Calculated properties

Q: What does rev-vdW-DF2 give for SiHCl3 adsorbed on Si-terminated NbSi2(10-12) precovered with 5.2 I per nm² (slab area 1.53 × 10⁻¹⁴ cm² per cell) (remark: the surface itself rearranges)?
A: The Cl-Si bond length within the adsorbate is 2.05 Å and the Si-H bond length within the adsorbate is 1.48 Å.

Task: estimate the rev-vdW-DF2 result for SiH2Cl2 on CH3O-covered, Si-terminated TaSi2(10-12) (CH3O coverage 7.9 nm⁻²) (slab area 1.53 × 10⁻¹⁴ cm² per cell) (remark: the surface itself rearranges; the layer rearranges into a lower form than its reference; an adsorbed state may be short-lived; it may split as it lands; the layer has a lower arrangement that the search missed; the search may have missed a lower arrangement of the layer; may include a further rebuilding of the surface).
Answer: Cl-Si bond length within the adsorbate 2.06 Å and Si-H bond length within the adsorbate 1.48 Å